We ran r2SCAN on a learned potential's paths on Ir migration by the interstitial mechanism in TmIrSn (P-62m) (path: the easiest that leads in all three directions) and found that its migration barrier in all three directions is 1.29 eV.